According to r2SCAN+U, MnSnF4 [C2/c] has a hole effective mass along b of 4.6 m_0, a hole eff. mass (6° from c) of 4.7 m_0 and a m_h* (6° from a*) of 20 m_0.